| formula | space group | experimental value | functional | remark | calculated band gap [eV] |
|---|---|---|---|---|---|
| cubic CrF3 | #221 | - | r2SCAN+U | - | 3.2 |
| monoclinic LiCrP2Se6 | #5 | - | HSE06 | - | 2.1 |
| rhombohedral La3Rh7Au2 | #166 | - | HSE06 | - | 0.0 |
| Ag2MnSnS4 | I-4 | Ag2MnSnS4 (monoclinic): band gap 2.0 eV | HSE06 | - | 1.8 |
| rhombohedral CsSmS2 | #166 | - | GW (G0W0 from r2SCAN) | 4f levels left out | 3.8 |
| triclinic Y[B(OH)4](SO4)·2H2O | #2 | - | HSE06 | - | 7.5 |
| orthorhombic Al5As3Se3 | #25 | - | HSE06 | - | 2.1 |
| Fr3YF7 | Cm | - | r2SCAN | - | 1.2 |
| monoclinic Ba2CuF7 | #15 | - | HSE06 | - | 2.9 |
| monoclinic K3US4 | #13 | - | r2SCAN+rVV10 | - | 1.3 |
| orthorhombic NaCrU2O8 | #65 | - | r2SCAN+U | - | 1.8 |
| KTl2PO4 | Pmn21 | - | HSE06 | - | 2.1 |
| orthorhombic CaGa4S7 | #31 | - | HSE06 | - | 3.8 |
| monoclinic YMg11Zn | #12 | - | r2SCAN | - | 0.0 |
| monoclinic Ba4Si3Br2 | #14 | - | HSE06 | - | 0.7 |
| Pt2TiAl | C2/m | - | r2SCAN | - | 0.0 |